Calculated properties

r2SCAN ΔSCF on r2SCAN+rVV10 geometries gives a C atom (in CH3; bonded to 3 H, and to Si of the surface) of reacted GaMe3 (split into C2H6Ga (on O) and CH3 (on Si)) on dried a-SiO₂ with strained, exposed Si atoms and 1.4 free OH groups per nm² (adsorbate coverage of 0.69 per nm²) (remark: its lab check passed, but had no case like this; one small patch, and a learned potential made the glass; the surface is metastable, as it has a lower form; other products may be lower) a C 1s core-electron binding energy (CEBE) from the adsorbate-free substrate's vacuum level on a scale anchored to one measured line of 290.27 eV.